Q: What does optB88-vdW//PBE0-D3(BJ) give for the gas-phase reaction AlBr2Cl → AlBrCl + Br (remark: not checked against measurements)?
A: The reaction enthalpy ΔrH at T = 298 K is 386.5 kJ mol⁻¹.

Q: What does transition-state theory with Eckart tunneling on r²SCAN-D4//ωB97X-D3(BJ) give for the vapor-phase ligand metathesis of Si(CH3)4 with BH3 giving SiH(CH3)3 and BH2CH3 (remark: not checked against measurements)?
A: The base-10 logarithm of the limiting high-pressure rate constant k∞ in cm³ molecule⁻¹ s⁻¹ at 100 °C is -19.5, the base-10 logarithm of the limiting high-pressure rate constant k∞ in cm³ molecule⁻¹ s⁻¹ at 200 °C is -18.2, the base-10 logarithm of the limiting high-pressure rate constant k∞ in cm³ molecule⁻¹ s⁻¹ at 300 °C is -17.4 and the base-10 logarithm of the limiting high-pressure rate constant k∞ in cm³ molecule⁻¹ s⁻¹ at 400 °C is -16.7.

Q: What does transition-state theory on r²SCAN+rVV10 give for a single C adatom on clean α-Al2O3(0001) (remark: this method missed its lab check on barriers; the prefactor is assumed, and may be tenfold off)?
A: The surface-diffusion hop rate per path, lowest-barrier direction, 25 °C is 9.2e-13 s⁻¹, the surface-diffusion hop rate per path, lowest-barrier direction, 100 °C is 1.1e-07 s⁻¹, the surface-diffusion hop rate per path, lowest-barrier direction, 250 °C is 0.077 s⁻¹ and the surface-diffusion hop rate per path, lowest-barrier direction, 400 °C is 140 s⁻¹.

Q: What does ωB97M-V//ωB97X-D3(BJ) give for the Ru(OH) + F⁻ channel of DEA to gaseous RuF(OH) (remark: not checked against measurements)?
A: The thermodynamic threshold energy at 0 K is 1.70 eV.

Task: estimate the RPBE//rev-vdW-DF2 result for the reaction SiCH3* + H* → CH4* + Si* on Si-terminated hexagonal MoSi2(10-11) (remark: not checked against measurements).
Answer: ΔrE for separately adsorbed species 0.21 eV

Task: estimate the PBEsol result for an isolated [111] wire in vacuum, 1.25 nm in diameter, of cubic Pt (Fm-3m) (55 atoms per period) (remark: not checked against measurements).
Answer: excess energy with respect to bulk at 0 K 0.694 eV atom⁻¹ and surface excess energy based on nominal area at 0 K 2.31 J/m2

Task: estimate the rev-vdW-DF2 result for Ru(cyclo[CCHCHCHCH])Cp adsorbed on Ru(10-11) (remark: this method missed its lab check).
Answer: formation energy referenced to solid Ru and gas-phase CH4 and H2 8.29 eV

Task: estimate the r²SCAN+rVV10 result for Ti-substituted Hf0.5Zr0.5O2 with the tetragonal P42/nmc structure and an Ti cation fraction of 6.25% (epitaxially strained to the (111) plane of the polar phase at -1% biaxial strain, in its own lowest-energy orientation, single Hf15Zr15Ti2O64 SQS) (remark: this method missed its lab check; the tetragonal cell is distorted, and is tetragonal only on average).
Answer: average low-frequency dielectric constant at constant strain 37.6, static permittivity normal to the film at fixed strain, with its fourfold axis at about 55° to the film's normal 29.8, smallest principal component of the clamped static dielectric tensor 19.4, intermediate principal static dielectric constant at constant strain 33.6 and maximum principal static dielectric constant, strain-clamped 59.8

Q: What does r²SCAN give for P on O's site in alpha-Ga2O3 (R-3c) (charge -1)?
A: The distance between P and its 2 nearest Ga neighbours is 2.15 angstrom, the radial force constant kr between P and each of its 2 nearest Ga neighbours is 15.7 eV/Å², the d(P–Ga) for the 3rd–4th nearest Ga atoms is 2.21 angstrom and the P–Ga stretching force constant for the 3rd to 4th nearest Ga atoms is 12.4 eV/Å².

Q: What does r²SCAN give for an O atom (bonded to 3 In; 3.18 Å from the defect) at an O vacancy holding two H (charge +2; as one H on metal and a hydroxyl; the missing O was bonded to 4 In; nearest metals In at 2.0 Å, In at 2.1 Å, In at 2.7 Å, In at 2.8 Å and In at 3.8 Å) in amorphous-phase In2O3 (remark: not checked against measurements; a learned potential made the glass; without the cell's charged background, about 0.2 eV higher per unit of positive charge; with the core hole its sign may differ)?
A: The initial-state O 1s core-level shift (CLS) from the mean O binding energy in the defect-free film is 0.19 eV and the initial-state O 1s core-level binding energy shift relative to the same atom in the defect-free structure is 0.06 eV.

Q: What does r²SCAN molecular dynamics give for one impact of a neutral 5 eV Ar atom on graphite cut parallel to the (0001) plane (θi = 45° from the normal, impact parameters b1 = 1.90 Å and b2 = 1.47 Å (both top-layer C), Ts = 0 K) (remark: not checked against measurements; one trajectory, not a mean)?
A: The final count N_broken of broken slab bonds is 0.00.

Task: estimate the r²SCAN+rVV10//rev-vdW-DF2 result for CH3C(O)CHCCH on a ScSi(010) surface terminated by both Sc and Si atoms (indexed with c < a < b) (remark: the same calculation in rev-vdW-DF2 missed its lab check; the program warned about an electronic state).
Answer: ΔE_form with CH4, H2O and H2 gases as the energy reference 4.57 eV

Task: estimate the r²SCAN result for an In atom (bonded to 5 O; 3.62 Å from the defect) at an O vacancy holding one H (charge -1; as H on metal; the missing O was bonded to 3 In; nearest metals Ga at 1.6 Å, In at 2.1 Å, In at 2.1 Å, In at 2.2 Å and In at 3.9 Å) in In-Ga-Zn oxide (amorphous, 10:1:1 metal atomic ratio) (remark: not checked against measurements; a learned potential made the glass; it may ionize in a larger cell; metals trap two of the electrons, and in HSE06 such forms are almost never as stable as charge +1; without the cell's charged background, about 0.2 eV higher per unit of positive charge; with the core hole its sign may differ).
Answer: initial-state In 1s core-level shift (CLS) from the mean In binding energy in the defect-free film -0.07 eV and initial-state In 1s core-level binding energy shift relative to the same atom in the defect-free structure -0.03 eV

Task: estimate the r²SCAN+rVV10 result for MoO2Cl2 adsorbed on bare wurtzite ZnO(10-10) (coverage 0.75 per nm², intact) (remark: partly dissociated, with a bond stretched by over 18%; at best metastable, as a reacted form is lower in r2SCAN+rVV10).
Answer: adsorbate charge state from Bader charge analysis (net charge, electron gain negative) -0.21 e and vacuum level shift upon adsorption 0.50 eV

Task: estimate the r²SCAN result for interstitial O at the asymmetric 40.5° grain boundary (5 -14 3)/(-5 -13 6) (Σ23) in bcc Mo (site ranked 3 of 86 from the most stable by a learned potential, 0.66 solute atoms per nm²).
Answer: nearest-neighbor O-Mo distance (shortest) 2.04 angstrom, Bader charge qB of the O impurity -1.23 e and Voronoi volume of the O solute 11.5 Å^3

Task: estimate the LAK on r²SCAN geometries result for a Zn atom (bonded to 4 O; 2.49 Å from the defect) at interstitial H (charge +1; as a hydroxyl; nearest metals Zn at 2.3 Å, Zn at 2.3 Å, Zn at 2.5 Å, Zn at 2.5 Å and In at 2.6 Å) in amorphous indium zinc oxide with an atomic In:Zn ratio of 1:3 (remark: such values missed their lab check; a learned potential made the glass).
Answer: C_Q(⁶⁷Zn) -14.1 MHz